DFT results

We ran r2SCAN+rVV10 on MgInF3 (C2/m) and found that its theoretical monolayer energy gap is 3.36 eV and its theoretical lowest single-layer direct bandgap is 3.38 eV. When orthorhombic Pb$_{2}$As$_{3}$O$_{6}$Cl (#62) is calculated with DFT-HSE06, the theoretical monolayer energy gap is 4.83 eV.